Calculated properties

ScNbO4 (C2/c), (110) surface, 9.0 Å film; PBEsol; E$_{vac}$ − E$_{VBM}$: 6.1 eV
aluminium arsenate (AlAsO$_4$) (Cmmm, #65), (100) surface, 12.0 Å thick film; r²SCAN; work function φ: 8.0 eV
stannite-type SnHgCu$_2$S$_4$, Mg at the Hg position, 1/4 substitution; r²SCAN; lattice constant a: 5.572 Å; unit-cell parameter c: 10.90 Å; mean dopant–neighbour distance over the 4 closest atoms: 2.468 Å; change in cell volume per atom: -0.855 %
Pb8Sn2SeS5Te4 (Amm2); r²SCAN; electron band mass: 0.91 mₑ
Zn$_2$Hg$_3$Te$_5$ (R3m, #160), (11$\bar{2}$0) surface, 9.0 Å thick film; HISS; EA: 3.8 eV
tetragonal gadolinium orthoniobate, (001) surface, 11.0 Å thick film; r²SCAN; total magnetic moment per atom: 1.2 μ_B/atom
CuIr$_4$ (I4/m, #87), (101) surface, 6.4 Å thick film; HSE06; work function φ: 4.8 eV
NbTaHf$_2$Ge$_2$ (Immm, #71), Ti at the Hf position, 1/10 substitution; PBEsol; density of states N(E) averaged over approximately E$_F$ ± 0.4 eV: 0.484 states/eV per atom
CmAs (Fm-3m), (001) surface, 11.6 Å film; r²SCAN; specific surface energy: 0.7 J/m²
BeBaAsH (P3m1, #156); PBEsol; modulus of rigidity (Hill average): 44.71 GPa; modulus of elasticity (Hill average): 107.0 GPa; C11: 126.2 GPa; C12: 24.09 GPa; C13: 33.24 GPa; C33: 96.65 GPa
WRu2Zn (Fm-3m), (110) surface, 8.6 Å film; r²SCAN; work function φ: 4.8 eV
WMo11 (Immm), neutral Mo vacancy (site 2 of 5), 24-atom cell, W-rich; PBEsol; E$_f$: 3.3 eV